At the r²SCAN level, SnAlSr (space group P-6m2, hexagonal) shows a min. optical phonon freq. at Γ (imag. as negative) of -26.76 cm-1.
According to r²SCAN, Nb3C2 (space group Pnma, orthorhombic) (remark: doubtful: it includes the strain energy of another functional's geometry) has a ΔEf of -0.42 eV per atom.